Co₂HfGa (space group No. 123), (001) in-plane biaxial strain of +1.5%
functional: r2SCAN-L
DOS near EF (about ±0.2 eV): 0.872 states/eV per atom
average Fermi velocity: 2.465 10⁵ m/s
average of the two in-plane principal stresses (tension taken as positive): 2.322 GPa

Zr₂Se (space group No. 194)
functional: revTPSS
DOS near EF (about ±0.2 eV): 0.517 states/eV per atom

HfSnS3Te (space group P3m1)
functional: r2SCAN+rVV10
DOS near EF (about ±0.2 eV): 0.217 states/eV per atom

Sc3GeTe2 (space group Immm)
functional: DFT-r2SCAN
DOS near EF (about ±0.2 eV): 0.402 states/eV per atom